DFT results

formula	theory	activation barrier for impurity exchange with a neighbouring vacancy [eV]	solute relaxation volume Ω_rel [Å³]	pre-exponential frequency factor [THz]
solute Mg in host Al (T = 245 °C)	PBEsol	0.441	4.80	5.43